{"compound": "MgAu2Ga", "space_group": "P63/mmc", "system": "(10-10) surface, 11.4 Å film", "method": "LDA", "electron work function [eV]": 4.25}
{"compound": "mercury lead bromide (HgPb2Br4)", "space_group": "C2/m, no. 12", "system": "(110)-oriented surface, thickness t = 12.7 Å", "method": "HSE06", "ionization potential [eV]": 6.26}
{"compound": "Ti5WCo4", "space_group": "P4/mmm", "system": "(110) surface, 8.5 Å film", "method": "r2SCAN+rVV10", "surface energy γ [J m⁻²]": 2.43}
{"compound": "Al1 Cl1 H4 Na2 O4", "space_group": "P4/nmm, no. 129", "system": "neutral sodium-on-aluminum antisite defect (Na_Al), relative to the pure elements, supercell of 48 atoms", "method": "PBEsol+D3(BJ)", "remark": "doubtful: it includes the strain energy of another functional's geometry", "defect formation energy [eV]": 9.00}
{"compound": "intermetallic Ni3Cu", "space_group": "R-3m, no. 166", "system": "(11-20)-oriented surface, thickness t = 4.9 Å", "method": "PBEsol", "average nearest-neighbor distance [Å]": 2.382, "slab thickness between the outermost nuclei [Å]": 3.649, "shortest nearest-neighbor distance [Å]": 2.361}
{"compound": "CuZnP2O7", "space_group": "C2", "method": "r2SCAN", "largest on-site spin moment [μB]": 0.740}
{"compound": "C1 Hf1 Nb1 Sn1", "system": "(10-10) slab, thickness ≈ 8 Å, Ge substituted for the outermost Sn", "method": "LDA", "calculated VBM–CBM gap [eV]": 0.00}
{"compound": "B4 C2 Co1 Rh3 Y2", "space_group": "C222, no. 21", "method": "OFR2", "calculated VBM–CBM gap [eV]": 0.00}
{"compound": "Nb6Mn3O11", "space_group": "P-3m1", "method": "PBEsol+DMFT", "remark": "not the ground state", "max. long-lived d moment (PM state) [μB]": 4.814, "max. d-shell μ_inst [μB]": 4.833}
{"compound": "TaW2MoSe8", "space_group": "P-6m2", "system": "neutral Se vacancy (site 2 of 4), 36-atom cell", "method": "r2SCAN-L", "electronic density of states near the Fermi level (within about 0.4 eV) [states/eV per atom]": 0.229}
{"compound": "double perovskite Ba2HoTaO6", "method": "MS1", "total magnetic moment per atom [μB per atom]": 0.40}
{"compound": "intermetallic La8Ir3PdAu4", "space_group": "R-3m, no. 166", "system": "neutral lanthanum vacancy (V_La) (next to 3 Au, 2 Ir and 1 Pd), simulation box of 32 atoms", "method": "r2SCAN", "average displacement of first-nearest-neighbor atoms away from the defect site [Å]": -0.854, "max. displacement of host atoms [Å]": 1.631}
{"compound": "intermetallic La2Zn2In", "space_group": "P4/mbm, no. 127", "system": "(100)-oriented surface, thickness t = 10.8 Å", "method": "PBEsol", "electronic density of states near the Fermi level (within about 0.2 eV) [states/eV per atom]": 0.833}
{"compound": "titanium vanadium chloride (TiVCl6)", "space_group": "C2/m, no. 12", "system": "cobalt-for-vanadium substitution (Co_V), site fraction 1/4", "method": "r2SCAN+rVV10", "calculated largest E_g near the Fermi energy [eV]": 0.496, "calculated occupied-unoccupied gap [eV]": 0.496}
{"compound": "palladium nickel silicide (PdNi2Si3)", "space_group": "P4mm, no. 99", "method": "r2SCAN+SOC", "electronic density of states near the Fermi level (within about 0.4 eV) [states/eV per atom]": 0.284}
{"compound": "intermetallic Ag4Zn3", "space_group": "Cmmm, no. 65", "system": "neutral silver vacancy (V_Ag) (15-fold site), simulation box of 28 atoms", "method": "r2SCAN", "electronic density of states near the Fermi level (within about 0.4 eV) [states/eV per atom]": 0.309}